DFT results

Cu2HfSe3 (space group P21/m) / rVV10 / Voigt–Reuss–Hill shear modulus: 16.70 GPa / isotropic Young's modulus in the Voigt–Reuss–Hill (VRH) scheme: 43.05 GPa / Poisson's ratio (Hill): 0.289
GaAlSbP (space group Pm) / SevenNet-0 (machine-learned potential) / Voigt–Reuss–Hill shear modulus: 21.80 GPa / isotropic Young's modulus in the Voigt–Reuss–Hill (VRH) scheme: 58.34 GPa / maximum phonon frequency at Γ (simulation cell): 371.0 1/cm / excess enthalpy over a mechanical mixture of R3m GaAlSb2 and R3m GaAlP2: 60.42 meV atom⁻¹ / Poisson's ratio (Hill): 0.338 / empirical Vickers hardness estimate: 3.292 GPa
AgZnPSO3 (space group P1) / PBEsol / Voigt–Reuss–Hill shear modulus: 17.61 GPa / isotropic Young's modulus in the Voigt–Reuss–Hill (VRH) scheme: 47.89 GPa / maximum phonon frequency at Γ (simulation cell): 1029 1/cm / excess enthalpy over a mechanical mixture of I-4 AgZnPO4 and I-4 AgZnPS4: -17.03 meV atom⁻¹ / Poisson's ratio (Hill): 0.360 / polycrystalline longitudinal elastic wave velocity vl: 4.325 km s⁻¹
SrAgCu2Sb2 (space group P-3m1) / PET-MAD-S 1.6 (machine-learned potential) / Voigt–Reuss–Hill shear modulus: 15.44 GPa / isotropic Young's modulus in the Voigt–Reuss–Hill (VRH) scheme: 42.72 GPa / single-crystal elastic constant C11: 109.1 GPa / single-crystal elastic constant C12: 49.10 GPa / single-crystal elastic constant C13: 36.37 GPa / single-crystal elastic constant C33: 90.61 GPa
WMo2Co2 (space group I4mm) / PET-OMat-S (machine-learned potential) / Voigt–Reuss–Hill shear modulus: 80.09 GPa / isotropic Young's modulus in the Voigt–Reuss–Hill (VRH) scheme: 216.0 GPa / single-crystal elastic constant C11: 307.1 GPa / single-crystal elastic constant C12: 238.7 GPa / single-crystal elastic constant C13: 160.9 GPa / single-crystal elastic constant C33: 399.4 GPa
CaRu2S5O (space group Cm) / SevenNet-0 (machine-learned potential) / Voigt–Reuss–Hill shear modulus: 26.20 GPa / isotropic Young's modulus in the Voigt–Reuss–Hill (VRH) scheme: 70.66 GPa / maximum phonon frequency at Γ (simulation cell): 547.4 1/cm / Poisson's ratio (Hill): 0.348 / polycrystalline longitudinal elastic wave velocity vl: 5.092 km s⁻¹ / aggregate shear-wave velocity VS: 2.457 km s⁻¹
Ba3Mg6Pt3AgAu2 (space group Fmm2) / MACE-MPA-0 (machine-learned potential) / Voigt–Reuss–Hill shear modulus: 20.12 GPa / isotropic Young's modulus in the Voigt–Reuss–Hill (VRH) scheme: 52.45 GPa / maximum phonon frequency at Γ (simulation cell): 251.1 1/cm / excess enthalpy over a mechanical mixture of I4mm BaMg2PtAu and I4mm BaMg2PtAg: -0.181 meV atom⁻¹ / Poisson's ratio (Hill): 0.303 / polycrystalline longitudinal elastic wave velocity vl: 3.112 km s⁻¹
Ag4SiGeTe6 (space group Cm) / PET-OMat-S (machine-learned potential) / Voigt–Reuss–Hill shear modulus: 12.30 GPa / isotropic Young's modulus in the Voigt–Reuss–Hill (VRH) scheme: 33.41 GPa / maximum phonon frequency at Γ (simulation cell): 330.4 1/cm / excess enthalpy over a mechanical mixture of Imm2 Ag2GeTe3 and Imm2 Ag2SiTe3: -1.802 meV atom⁻¹ / Poisson's ratio (Hill): 0.358 / polycrystalline longitudinal elastic wave velocity vl: 3.142 km s⁻¹